Calculated properties

crystal; symmetry; system; method; near-Fermi-level density of states (DOS, window half-width ≈ 0.2 eV) [states/eV per atom]
CaGa4; C2/m; (0 1 0) surface, 12.1 Å film; DFT (r2SCAN); 0.316